* clean Cu(111) surface, (cyclopentadienyl)tris(dimethylamido)hafnium adsorbed on a full inhibitor layer of aniline (bound by aniline → C6H6N* + ½ H2; 5.4 per nm²), less one molecule per cell,, 1.48 nm² surface unit cell, gas-phase pressure of 10 Pa: transition-state theory on r2SCAN+rVV10 (remark: not checked against measurements; with estimated vibrations) log10 of the equilibrium fractional coverage by the intact molecule at 250 °C, ignoring reactions -10.3
* model SiOCH: methylated a-SiO2, 2.8 Si-CH3 nm⁻², 1.4 OH nm⁻², butylsilane adsorbed, 1.45 nm² surface unit cell, gas-phase pressure of 10 Pa: transition-state theory on rev-vdW-DF2//r2SCAN+rVV10 (remark: not checked against measurements; one patch of a glass that a learned potential made; the slab may have a lower form) log10 of the equilibrium fractional coverage by the intact molecule at 250 °C, ignoring reactions -8.7
* bare Ru(0001), bis(ethylcyclopentadienyl)ruthenium adsorbed on a full inhibitor layer of trimethylamine (bound by NMe3 → C3H8N* + ½ H2; 3.2 per nm²), 1.57 nm² cell, gas at 10 Pa: transition-state theory on rev-vdW-DF2//r2SCAN+rVV10 (remark: not checked against measurements; with estimated vibrations) log10 of the equilibrium fractional coverage by the intact molecule at 250 °C, ignoring reactions -8.6
* bare W(110), dicarbonyl(methylcyclopentadienyl)(nitrosyl)molybdenum adsorbed on a full inhibitor layer of butanethiol (bound by BuSH → C4H9* + S* + ½ H2; 2.7 per nm²), less one molecule per cell,, 1.48 nm² cell, gas at 10 Pa: transition-state theory on r2SCAN+rVV10 (remark: not checked against measurements; with estimated vibrations) log10 of the equilibrium fractional coverage by the intact molecule at 250 °C, ignoring reactions -4.9
* a-Al2O3 (7.2 OH/nm²), tetrakis(dimethylamido)hafnium adsorbed on a full inhibitor layer of acetylacetone (enol) (bound by Hacac + OH* → C5H7O2* + H2O; 3.6 per nm²), less one molecule per cell,, 1.11 nm² surface unit cell, gas-phase pressure of 10 Pa: transition-state theory on r2SCAN+rVV10 (remark: not checked against measurements; one patch of a glass that a learned potential made; the slab has a lower form; with estimated vibrations) log10 of the equilibrium fractional coverage by the intact molecule at 250 °C, ignoring reactions -8.4
* clean Mo(110) surface, MoO2Cl2 adsorbed on a full inhibitor layer of trimethylamine (bound by NMe3 → C3H8N* + ½ H2; 3.3 per nm²), less one molecule per cell,, 1.54 nm² surface unit cell, gas-phase pressure of 10 Pa: transition-state theory on rev-vdW-DF2//r2SCAN+rVV10 (remark: not checked against measurements; a better pose may have been missed; its electronic state is in doubt; with estimated vibrations) log10 of the equilibrium fractional coverage by the intact molecule at 400 °C, ignoring reactions 0.0
* a-HfO2 (6.7 OH/nm²), methoxo(methyl)bis(methylcyclopentadienyl)hafnium adsorbed on a full inhibitor layer of aniline (bound by aniline + OH* → C6H6N* + H2O; 4.2 per nm²), less one molecule per cell,, 1.19 nm² surface unit cell, gas-phase pressure of 10 Pa: transition-state theory on HSE06-D3(BJ)//r2SCAN+rVV10 (remark: not checked against measurements; one patch of a glass that a learned potential made; with estimated vibrations) log10 of the equilibrium fractional coverage by the intact molecule at 250 °C, ignoring reactions -6.2
* amorphous Si3N4 with 4.3 NH2 and 4.3 NH per 100 Å² of surface, MoO2Br2 adsorbed on a full inhibitor layer of acetylacetone (enol) (bound by Hacac + NH2* → C5H7O2* + NH3; 3.4 per nm²), 1.16 nm² surface unit cell, gas-phase pressure of 10 Pa: transition-state theory on r2SCAN+rVV10 (remark: not checked against measurements; one patch of a glass that a learned potential made; the slab has a lower form; with estimated vibrations) log10 of the equilibrium fractional coverage by the intact molecule at 400 °C, ignoring reactions -5.9
* amorphous TiO2 with 4.1 OH per nm², bis(ethylcyclopentadienyl)ruthenium adsorbed on a full inhibitor layer of 3-hexyne (bound by hexyne + H* → C6H11*; 2.7 per nm²), less one molecule per cell,, 1.46 nm² cell, gas at 10 Pa: transition-state theory on r2SCAN+rVV10 (remark: not checked against measurements; one patch of a glass that a learned potential made; with estimated vibrations) log10 of the equilibrium fractional coverage by the intact molecule at 250 °C, ignoring reactions -4.8
* bare (100) face of TiN, WCl5 adsorbed on a full inhibitor layer of acetic acid (bound by AcOH → C2H3O2* + ½ H2; 5.6 per nm²), 1.78 nm² surface unit cell, gas-phase pressure of 10 Pa: transition-state theory on rev-vdW-DF2//r2SCAN+rVV10 (remark: not checked against measurements; each molecule is taken to wait as the bound ion; the adsorbed precursor is ionized, so this holds only at about one per cell; with estimated vibrations) log10 of the equilibrium fractional coverage by the intact molecule at 400 °C, ignoring reactions -5.8